Simulation summary

When monoclinic AgHg₂InSe₄ [C2, no. 5] is calculated with r²SCAN, the atomic volume is 29 Å^3/atom.

When trigonal CoMn [P3m1, no. 156] is calculated with PBEsol, the mass density is 9.279 g/cm3, the avg. NN distance r_NN is 2.413 Å, the lattice parameter a is 2.443 Å, the c-axis lattice parameter is 7.883 Å and the mean bond length between the Mn site and its 12 nearest neighbours is 2.428 Å.